DFT-PBEsol gives Ag2In (Cmcm) a density of states within about 0.4 eV of the Fermi level of 0.284 states/eV per atom.
PET-OMat-S (machine-learned potential) gives Sc6Ag4AlIn (I4/mmm) an energy of formation of -0.3 eV/atom.
PET-OMAD-S (machine-learned potential) predicts that ZnHg₄S₃Se₂ (R3m, no. 160) has an energy of formation of -0.3 eV/atom.
DFT-PBEsol gives Sn₄Co₂Fe (I4/mmm, no. 139) a density of 9.114 g/cm³, a mean distance to the nearest neighbour of 2.677 Å, a lattice constant a of 6.163 Å, a lattice constant c of 6.222 Å and a mean distance from the Sn site to its 6 nearest neighbours of 2.677 Å.
DFT-HSE06 predicts that Zn₃Hg₂Pt (P4/mmm, no. 123) (remark: without LO-TO splitting) has a top optical phonon of 169 cm-1.
DFT-PBEsol gives B₄PAs₂Sb (Pmm2, no. 25) a mean electron mass of 0.31 m_e.
DFT-HSE06 predicts that PdAu (I4₁/amd, no. 141) has a density of states within about 0.2 eV of the Fermi level of 0.215 states/eV per atom and a mean Fermi velocity of 6.966 10⁵ m/s.
DFT-PBEsol gives β-MoB (Cmcm, no. 63) (under biaxial strain of +1% in the (010) plane, other dimensions fixed) a density of states within about 0.2 eV of the Fermi level of 0.455 states/eV per atom, a mean Fermi velocity of 5.752 10⁵ m/s, an energy relative to the unstrained cell of 4.770 meV/atom and a mean in-plane stress, positive in tension of 7.253 GPa.
DFT-HSE06 predicts that CV₂ (P3̄m1, no. 164) (remark: doubtful: it includes the strain energy of another functional's geometry) has an energy of formation of -0.6 eV/atom. Measurements on CV2 (phase not stated) find a formation enthalpy of -147.5 kJ/mol (298 K).
DFT-HSE06 gives VCaO₂H (P4/mmm, no. 123) (remark: not the ground state; doubtful) a volume of 10 Å³/atom.
DFT-PBEsol predicts that Pt₂FeCo (I4̄m2, no. 119) (remark: not the ground state; without LO-TO splitting) has a top optical phonon of 221 cm-1.
PBEsol+U predicts that GdTeSe2O (P4/nmm) (+3.6% shear strain between [100] and [001]) has a density of states within about 0.2 eV of the Fermi level of 0.139 states/eV per atom, a spin polarisation near the Fermi level of 0.14 % and a largest spin moment on one atom of 6.854 μB.